- reaction RuOCl$_{4}$(g) + e⁻ → RuOCl$_{3}$⁺(g) + Cl(g) + 2e⁻: ωB97M-V//ωB97X-D3(BJ) (remark: not checked against measurements) E$_{th}$ (thermochemical, 0 K) 11.40 eV
- interstitial F in amorphous In-Ga-Zn oxide (In:Ga:Zn = 3:1:2), charge -1, as a fluoride ion, with F bonded to In at 2.07 Å, In at 2.11 Å: r²SCAN (remark: a learned potential made the glass) highest harmonic frequency from a partial Hessian of the defect atoms only 489 1/cm, net atomic charge of that F from Bader analysis -0.79 e
- hexagonal La$_{2}$O$_{3}$ (P$\bar{3}$m1, #164), O vacancy defect next to a Ge atom occupying a La lattice site, minimum-energy configuration at every charge state: HSE (remark: not checked against measurements) relaxation volume at charge +1, Fermi level at the top of the valence band 1.4 Å³, Ω$_{rel}$ for q = +1 with E$_{F}$ at the conduction-band minimum 2.2 Å³, linear strain dependence of the formation energy under in-plane biaxial tension on (001), defect charge +1, Fermi level pinned at the valence band edge 184 meV/%, strain sensitivity of the defect formation energy under [100] uniaxial tensile stress, signed minimum over orientations (q = +1, Fermi level at VBM) 23 meV/%, formation energy change per unit tensile strain under [100] uniaxial stress, highest value over orientations, q = +1, E$_{F}$ at the valence band maximum 47 meV/%
- zincblende AlAs (F$\bar{4}$3m, #216), Ir atom occupying an Al lattice site: r2SCAN with HSE06 band edges + a polaron self-interaction correction ZPL of the conduction-band-to-defect transition (initial charge state +1) 1.23 eV, lattice reorganization energy λ (e⁻ capture, initial q = +1) 0.23 eV, mean phonon energy of the q → q − 1 electron-capture transition with q = +1 29 meV, lower bound on the HR factor for electron capture at charge +1 7.9, classical barrier for electron capture by multiphonon emission at a center of charge +1 1.08 eV, full width at half maximum of the emission band at 300 K for electron capture at charge +1 0.27 eV
- ZrSi2 (Cmcm), Cu on Si's site, the 4c Si site whose nearest neighbor is Si at 2.39 Å: r²SCAN relaxation volume in a 216-site supercell 0.0 Å³, distance from the point-defect atom to the closest silicon atom 2.27 Å, Bader net charge of the copper atom forming the defect -0.83 e
- the gas-phase dissociative ionization e⁻ + Ir(allyl)(CO) → Ir(allyl)⁺ + CO + 2 e⁻: PBE0-D3(BJ)//ωB97X-D3(BJ) (remark: not checked against measurements) E$_{th}$ (thermochemical, 0 K) 9.71 eV
- C$_{2}$H$_{2}$ on the Si-terminated C49-TiSi$_{2}$(021) surface (a < c < b): optB88-vdW//rev-vdW-DF2 (remark: the same calculation in rev-vdW-DF2 missed its lab check on binding energies) harmonic free energy of adsorption at 10 Pa and 200 °C -1.04 eV, harmonic free energy of adsorption at 10 Pa and 300 °C -0.78 eV, harmonic free energy of adsorption at 10 Pa and 400 °C -0.52 eV
- amorphous mixed oxide of indium, gallium and zinc in the atomic proportions 3:1:1, O atom (bonded to 2 In and 2 Ga; 3.59 Å from the defect) at an O vacancy (charge +2; the missing O was bonded to 2 In and 2 Zn; nearest metals Zn at 2.2 Å, In at 2.4 Å, In at 2.5 Å, Zn at 2.7 Å and Ga at 3.4 Å): r²SCAN (remark: such values missed their lab check; a learned potential made the glass) NQCC C_Q for ¹⁷O 4.92 MHz, quadrupolar asymmetry 0.32
- F_O in amorphous In-Ga-Zn-O (In:Ga:Zn = 10:1:1), site: O, original bonds: O–In 2.09 Å, O–In 2.15 Å, O–In 2.18 Å: HSE (remark: a learned potential made the glass; not checked against measurements; one site in one model) energy of reaction of ½F$_{2}$ with the oxygen vacancy of charge 0 to give a filled site of charge +1 (Fermi level at the bottom of the conduction band, negative if energetically favourable) -4.77 eV, energy of reaction of ½F$_{2}$ with the oxygen vacancy of charge +2 to give a filled site of charge +1 (Fermi level at the bottom of the conduction band, negative if energetically favourable) -4.38 eV
- amorphous mixed oxide of indium, gallium and zinc in the atomic proportions 5:1:6, O atom (neighbours Zn at 1.99 Å (which has 4 O), Zn at 2.05 Å (4 O), In at 2.12 Å (5 O), In at 2.20 Å (6 O)), defect-free, melt-quenched sample 1: r2SCAN ΔSCF (remark: not checked against measurements; a learned potential made the glass) O 1s core-level binding energy shift relative to the O average in the defect-free film 0.15 eV
- C (Fd-3m), Cl on C's site, charge -2, spin 1/2, about Cs symmetry, nucleus: C with 3 C at 1.48 to 1.49 Å and 1 Cl at 2.06 Å, with the most spin: DD-PBE0 on HSE06 geometries ¹³C Fermi contact term a 166 MHz, dipolar ¹³C hyperfine coupling constant T (A∥ = a$_{iso}$ + 2T) 59.3 MHz, integrated spin magnetization in the atom's Voronoi volume 0.493 electrons
- the gas-phase dissociative electron attachment e⁻ + Ru(O)H → RuH⁻ + O: r2SCAN-D4//ωB97X-D3(BJ) (remark: not checked against measurements) E$_{th}$ (thermochemical, 0 K) 4.64 eV